Relaxed structures from a DFT study of these cases:
- an inhibitor layer of benzenethiol (bound by PhSH → C6H5S* + ½ H2) on bare Ru(0001)
- a full inhibitor layer of benzenethiol (bound by PhSH → C6H5S* + ½ H2) on bare Ru(0001)

They can include metastable forms and reference structures, such as a clean host or a free molecule. Learned potentials proposed many of the starting structures, and made any amorphous part.

A slab (C12H10Ru100S2), relaxed in r2SCAN+rVV10 with the first 50 atoms held:
124
Lattice="13.485 0 0 -6.7425 11.6784 0 0 0 25" pbc="T T F"
Ru 0 1.557 6
Ru 2.697 1.557 6
Ru 5.394 1.557 6
Ru 8.091 1.557 6
Ru 10.788 1.557 6
Ru -1.349 3.893 6
Ru 1.348 3.893 6
Ru 4.045 3.893 6
Ru 6.742 3.893 6
Ru 9.439 3.893 6
Ru -2.697 6.229 6
Ru 0 6.229 6
Ru 2.697 6.229 6
Ru 5.394 6.229 6
Ru 8.091 6.229 6
Ru -4.046 8.564 6
Ru -1.349 8.564 6
Ru 1.348 8.564 6
Ru 4.045 8.564 6
Ru 6.742 8.564 6
Ru -5.394 10.9 6
Ru -2.697 10.9 6
Ru 0 10.9 6
Ru 2.697 10.9 6
Ru 5.394 10.9 6
Ru 1.348 0.779 8.126
Ru 4.045 0.779 8.126
Ru 6.742 0.779 8.126
Ru 9.439 0.779 8.126
Ru 12.136 0.779 8.126
Ru 0 3.114 8.126
Ru 2.697 3.114 8.126
Ru 5.394 3.114 8.126
Ru 8.091 3.114 8.126
Ru 10.788 3.114 8.126
Ru -1.349 5.45 8.126
Ru 1.348 5.45 8.126
Ru 4.045 5.45 8.126
Ru 6.742 5.45 8.126
Ru 9.439 5.45 8.126
Ru -2.697 7.786 8.126
Ru 0 7.786 8.126
Ru 2.697 7.786 8.126
Ru 5.394 7.786 8.126
Ru 8.091 7.786 8.126
Ru -4.046 10.121 8.126
Ru -1.349 10.121 8.126
Ru 1.348 10.121 8.126
Ru 4.045 10.121 8.126
Ru 6.742 10.121 8.126
Ru -0.02 1.57 10.235
Ru 2.708 1.563 10.225
Ru 10.78 1.563 10.245
Ru 4.054 3.885 10.248
Ru -2.696 6.232 10.244
Ru 2.697 6.209 10.225
Ru 1.334 8.574 10.218
Ru 4.069 8.576 10.236
Ru 6.752 8.559 10.242
Ru -5.394 10.88 10.237
Ru -0.005 10.904 10.238
Ru 5.4 1.568 10.259
Ru 8.094 1.553 10.25
Ru -1.354 3.891 10.264
Ru 1.353 3.889 10.273
Ru 6.743 3.894 10.265
Ru 9.444 3.897 10.254
Ru 0.004 6.232 10.259
Ru 5.398 6.232 10.259
Ru 8.096 6.228 10.259
Ru -4.05 8.558 10.27
Ru -1.35 8.569 10.251
Ru -2.7 10.903 10.276
Ru 2.699 10.9 10.262
Ru 5.398 10.898 10.269
Ru 1.336 0.772 12.253
Ru 6.777 0.803 12.293
Ru 9.436 0.813 12.293
Ru 2.705 3.141 12.35
Ru 5.449 3.124 12.306
Ru 8.096 3.108 12.306
Ru 10.788 3.119 12.306
Ru -0.042 3.164 12.317
Ru -1.368 5.428 12.295
Ru 1.328 5.436 12.308
Ru 6.787 5.425 12.305
Ru 4.094 5.472 12.344
Ru 9.45 5.45 12.307
Ru -2.726 7.783 12.303
Ru -0.027 7.77 12.349
Ru 2.713 7.779 12.251
Ru 8.108 7.779 12.305
Ru -4.019 10.063 12.32
Ru -1.354 10.121 12.295
Ru 4.039 10.137 12.313
Ru 12.119 0.745 12.364
Ru 4.082 0.768 12.355
Ru 5.422 7.735 12.356
Ru 6.712 10.129 12.355
Ru 1.345 10.156 12.361
C 2.515 0.015 14.341
C 1.292 2.164 14.336
S 4.37 6.801 14.311
C 1.542 7.031 14.324
C 2.808 7.718 14.347
C 2.806 9.157 14.334
S 6.437 11.503 14.302
C 1.266 0.726 14.351
C 3.768 0.714 14.502
C 3.763 2.147 14.487
C 2.533 2.885 14.494
C 0.3 7.751 14.493
C 0.336 9.185 14.498
C 1.577 9.9 14.504
H 0.357 2.689 14.571
H 1.541 5.96 14.561
H 3.749 9.664 14.582
H -4.253 10.621 14.576
H 4.667 2.665 14.801
H -0.558 9.71 14.827
H -0.544 7.242 14.944
H 4.606 0.195 14.952
H 2.523 3.867 14.952
H 1.622 10.885 14.953
